{"compound": "isolated AlN(0001) slab of 7 cation planes built from the P6_3mc wurtzite phase", "system": "2×2 slab, 3 OH⁻ on the positive face and 3 H⁺ on the negative face, 1 Ga on the Al sublattice of the middle layers per 33 Å² cell", "method": "r²SCAN+rVV10", "remark": "not checked against measurements", "mean doping-induced bond-vector change in cation layer 7 from the positive polar face [Å]": 0.00}
{"compound": "wurtzite GaN", "space_group": "P63mc", "system": "Fe on Ga's site next to a vacancy of Ga, in its lowest form at each charge", "method": "HSE", "remark": "the spin is unsure; not checked against measurements", "Fermi level above EV at which the stable charge state changes between 0 and -1, for a hydrostatic volume change of -1.5% [eV]": 1.442, "Fermi level above EV at which the stable charge state changes between 0 and -1, for a hydrostatic volume change of +1.5% [eV]": 1.440, "ε(0/-1) − E_VBM at +2% biaxial (001) strain [eV]": 1.382, "thermodynamic transition level (0/-1) relative to the valence band maximum, uniaxial stress along [100] giving -1% strain, energetically preferred orientation [eV]": 1.385, "thermodynamic transition level (0/-1) relative to the valence band maximum, uniaxial stress along [100] giving +1% strain, energetically preferred orientation [eV]": 1.416}